* Ag6AuBi (P4/mmm): DFT (r2SCAN) unscreened plasma energy of the conduction electrons 6.45 eV, smallest principal Drude plasma energy ħω_p 6.27 eV, localized surface plasmon resonance quality factor −ε_1/ε_2 at 633 nm 1.3, percentage of solar radiation absorbed by an opaque slab 24 %, T_vis of a 10 nm film 35 %, width of the energy range where the principal components of Re ε differ in sign 0.00 eV
* Pd3Pt3Zr2 (Pmmm): DFT (r2SCAN) (ρλ)_max (worst transport axis) 73.5 ×10⁻¹⁶ Ω m²
* B12NaY (Fm-3m): DFT (r2SCAN) R at λ = 450 nm 35 %, R at λ = 550 nm 35 %, R at λ = 633 nm 30 %, R at λ = 650 nm 29 %
* C10H10BrClN2OS (P-1): r2SCAN+rVV10 CBM effective mass 2.40 m_e
* AgCrO2 (silver chromite) (P2/c): r2SCAN+U shifted to the HSE06 gap index of refraction for 589 nm light polarized perpendicular to the bc-plane 2.50, real part of the refractive index for E ∥ c at 589 nm 2.60, index of refraction for b-polarized light (589 nm) 2.60
* ZrTi2Bi (Cmcm): DFT (r2SCAN) unsigned quadrupole coupling constant (QCC) of Bi 62.7 MHz, highest nuclear quadrupole resonance frequency of bismuth 10.4 MHz
* BaF6S (C2): DFT (r2SCAN) electron mass 21° off the ab-plane normal 1.5 m_e, electron effective mass along b 2.2 m_e, electron effective mass at 15° from [10−1] 8.8 m_e
* CaHf2N4Sc (Imma): DFT (r2SCAN) plasma frequency 4.87 eV, root mean square (RMS) electron velocity on the Fermi surface 8.58 ×10⁵ m/s, λ × ρ_0 17.9 ×10⁻¹⁶ Ω m², minimum plasma frequency 4.63 eV, ω_p,max 4.99 eV, resistivity–mean free path product along the best axis 17.1 ×10⁻¹⁶ Ω m²